Calculated properties

CH2CCCHCHC adsorbed on Rh(211); rev-vdW-DF2 (remark: this method missed its lab check); reaction energy of formation from gaseous CH4 and gaseous H2: 5.35 eV
gas-phase reaction [Y(SiH3)3]2 → 2 Y(SiH3)3; CCSD(T)//PBE0-D3(BJ) (remark: not checked against measurements); enthalpy of dissociation at 298 K: 365.2 kJ/mol
gaseous MoCp(CO)(NO)⁺, doublet, cation of: carbonyl(cyclopentadienyl)(nitrosyl)molybdenum; ωB97X-D3(BJ); shortest center-to-ligand Mo-C distance: 2.108 angstrom; max. central atom-ligand distance d(Mo-C): 2.360 angstrom; r(Mo-N): 1.799 angstrom; C–Mo–Cg angle (Cg = Cp ring centroid): 119 degrees; C–Mo–N interatomic angle: 90 degrees; Cp(centroid)–Mo–N: 122 degrees
non-crystalline In–Ga–Zn oxide with [In]:[Ga]:[Zn] = 5:1:6, Zn atom (bonded to 4 O and 1 H; to 5 O without the defect; 1.90 Å from the defect) at an O vacancy holding one H (charge +1; as H on metal; the missing O was bonded to 2 In and 2 Zn; nearest metals Zn at 2.0 Å, In at 2.3 Å, Zn at 2.4 Å, In at 2.5 Å and Zn at 2.9 Å); HSE06 on r²SCAN geometries (remark: such values missed their lab check; a learned potential made the glass); nuclear quadrupole coupling constant C_Q of ⁶⁷Zn: 21.9 MHz
AlN, V_Al, net spin moment: 2 μB for charge +1, 3 μB for charge 0; HISS (remark: may be a broken-symmetry spin state; such values missed their lab check); ΔE_rel at q = +1, initial geometry q = 0: 0.77 eV; Huang–Rhys factor S for relaxation in charge state +1 from the geometry of charge state 0: 11; effective phonon energy at charge +1, +1/0 configuration coordinate: 63 meV; ΔE_rel at q = 0, initial geometry q = +1: 0.59 eV; Huang–Rhys factor S for relaxation in charge state 0 from the geometry of charge state +1: 8.1; effective phonon energy at charge 0, +1/0 configuration coordinate: 62 meV
hexagonal La2O3(0001) hydroxylated to 10.0 OH groups/nm², surface O atom (bonded to 3 La, and to Si of the adsorbate; 0.1 Å below the adsorbate-free surface's top heavy atom) beside the adsorbed product of the step O-H* + SiMe3(NMe2) → O-SiMe3* + HNMe2, surface coverage 0.83 nm⁻²; PBEsol ΔSCF on r²SCAN+rVV10 geometries (remark: its lab check passed, but had no case like this; one of several forms of this termination; the surface is metastable, as it has a lower form; the substrate's O line converged slowly; the product may have lower forms; a little less sure, as it converged slowly); ΔEB(O 1s) relative to the substrate line: 1.62 eV
gaseous NFCl2, name: dichlorofluoroamine; ωB97X-D3(BJ); ZPVE: 0.217 eV
amorphous ternary oxide containing gallium and zinc in a mole ratio of 1 to 5, O atom (bonded to 1 Ga and 3 Zn; 3.21 Å from the defect) at interstitial H (charge -1; as a hydroxyl; nearest metals Zn at 2.3 Å, Zn at 2.4 Å, Ga at 2.5 Å, Zn at 2.5 Å and Zn at 2.6 Å); r²SCAN (remark: not checked against measurements; a learned potential made the glass; it may ionize in a larger cell; metals trap two of the electrons, and in HSE06 such forms are almost never as stable as charge +1; includes a lasting rearrangement of the glass; without the cell's charged background, about 0.2 eV higher per unit of positive charge; with the core hole its sign may differ); initial-state chemical shift of the O 1s binding energy from its mean in the defect-free film: 0.24 eV; initial-state O 1s core-level binding energy shift relative to the same atom in the defect-free structure: -0.10 eV